- RuP3 (P-1): HSE06 calculated band-gap energy 1.9 eV
- Mn2OCl2 (No. 22): r2SCAN volume 20 Å³ per atom
- V7B6S6 (No. 162): PBE rigidity modulus 111 GPa, E 262 GPa
- TcMnAl2 (Fm-3m): PBE net magnetization 0.0 μB/atom
- ordered Hf0.5Zr0.5I2 (No. 10): PBE formation energy -0.7 eV/atom
- Sr2Cu3O4Cl2 (No. 139): r2SCAN maximum spin polarization of the current over all directions 0.0 %, maximum altermagnetic splitting ΔE_max 0.00 eV, average altermagnetic spin splitting 0.000 eV
- Ba2NiTiO6 (R-3m): r2SCAN calculated band-gap energy 1.2 eV
- MnAl2BO6 (P21): r²SCAN+U bulk modulus B 196 GPa
- FeCr2O4 (Cmcm): r²SCAN+U volumetric mass density 5.54 g/cm³, E_hull (compound itself excluded from the hull) 117 meV atom⁻¹; vs experiment: FeCr2O4 (cubic, Fd-3m): density 5 g/cm³ (298 K)
- LaYMg2Co4 (No. 25): r2SCAN largest site-resolved magnetic moment 1.86 μ_B, magnetization 0.47 T, magnitude of the spin polarisation P at the Fermi energy 9 %, lowest energy among non-FM spin configurations, referenced to FM 3 meV per magnetic atom
- FeO (iron monoxide) (No. 71), start: HSE06: DFT (HSE06) bandgap of the HSE06 calculation used as input to G0W0 2.02 eV
- C6H4O4S2 (No. 1): r²SCAN+D4 formation energy -0.5 eV/atom